Computed values

Compound; Space group; System; Functional; Remark; Isotropic hyperfine coupling constant of ⁶⁷Zn [MHz]; ⁶⁷Zn anisotropic hyperfine constant b (A∥ = a + 2b) [MHz]
wurtzite ZnO; P63mc; Mo on Zn's site, charge +2, spin 1, about C3v symmetry, nucleus: Zn with 4 O at 1.93 to 2.05 Å, 3.36 Å from the atom with the most spin, mean of 6 alike; hybrid DFT (HSE06); the isotropic part lacks core polarization; 1.65; 0.15